Calculated properties

formula & symmetry & case & method & remark & result \\
\hline
SnTiMoS$_6$ & P3m1, trigonal & using the SnZrMoS$_6$ cell parameters & OFR2 & - & density of states within about 0.2 eV of the Fermi level 0.276 states/eV per atom \\
Mn$_5$Fe & Cmmm, orthorhombic & - & MEAM (force field) & - & bulk modulus 141 GPa \\
MnRuFeAl & F$\bar{4}$3m, cubic & - & optPBE-vdW & not the ground state & lowest optical phonon at the zone centre (negative if imaginary) 232.3 cm⁻¹ \\
SrGaSiH & P3m1, trigonal & (10$\bar{1}$0) in-plane biaxial strain of +1.2% & PBEsol & - & energy relative to the unstrained cell 1.456 meV/atom; mean in-plane stress, positive in tension 1.306 GPa \\
Ti$_3$Co$_7$ & C2/m, monoclinic & at p = 5 GPa & r2SCAN & - & lattice constant a 12.96 Å; lattice constant b 3.577 Å; lattice constant c 4.980 Å; density 8.235 g/cm³; mean distance to the nearest neighbour 2.428 Å; shortest distance from Ti to its first shell of neighbours 2.373 Å \\
ordered Ge$_{1.5}$Si$_{1.5}$N$_4$ & R3, rhombohedral & (0001) in-plane biaxial strain of -1.5% & LAK & - & theoretical smallest direct gap 4.292 eV \\
NaBa4Ta3O12 & Im-3m & - & MACE-MPA-0 (machine-learned potential) & - & formation energy -3.04 eV per atom \\
ordered Hg$_{0.25}$Zn$_{0.75}$Se & P$\bar{4}$m2, tetragonal & - & PET-OMat-S (machine-learned potential) & - & shear modulus (Hill average) 23.27 GPa; Young's modulus (Hill average) 60.74 GPa; elastic constant C11 87.74 GPa; elastic constant C12 24.73 GPa; elastic constant C13 42.67 GPa; elastic constant C33 72.12 GPa \\
In$_5$AlP$_4$As$_2$ & P3m1, trigonal & +3% biaxial strain in (11$\bar{2}$0), no Poisson relaxation & PBEsol & - & energy relative to the unstrained cell 20.30 meV/atom; mean in-plane stress, positive in tension 3.955 GPa \\
MnFe$_2$Al$_4$ & R$\bar{3}$m, rhombohedral & - & r2SCAN & - & magnetic moment 0.00 μB per atom \\
K$_2$AlF$_6$ & P$\bar{3}$m1, trigonal & - & LAK & - & density of states within about 0.2 eV of the Fermi level 1.396 states/eV per atom \\
Al$_7$P$_2$As$_3$Sb$_2$ & Cm, monoclinic & - & HSE06 & - & theoretical smallest direct gap 1.307 eV \\